optB88-vdW run on AlGaSb₂ (space group R3m), V_Sb[0] (next to 1 Al and 3 Ga), 28-atom supercell, referenced to the pure elements (remark: doubtful: it includes the strain energy of another functional's geometry) finished: defect formation enthalpy ΔH_f = 2.28 eV
r2SCAN meta-GGA run on HfGeSi₄N₈ (space group I4̄), Oᵢ[0], 28-atom supercell, referenced to the pure elements (remark: doubtful: it includes the strain energy of another functional's geometry) finished: defect formation enthalpy ΔH_f = -0.03 eV
rev-vdW-DF2 run on W₂S₃Se (space group P3m1), Hᵢ[0], 24-atom supercell, referenced to the pure elements finished: defect formation enthalpy ΔH_f = 1.68 eV
r²SCAN+rVV10 run on Pb4SSeTe2 (space group Pmm2), neutral S-on-Te antisite (site 1 of 2), 32-atom cell, from the pure elements (remark: doubtful: it includes the strain energy of another functional's geometry) finished: defect formation enthalpy ΔH_f = -0.28 eV